DFT results

According to DFT-PBEsol, ordered Ba0.5Sr0.5Bi5 [C2/m, No. 12] (sheared by +2.25% between the [010] and [100] axes) has a mean density of states in a window of roughly ±0.4 eV centred on E_F of 0.521 states/eV per atom, an E_strained − E_unstrained of 0.727 meV/atom and a shear component of the stress tensor of 0.287 GPa.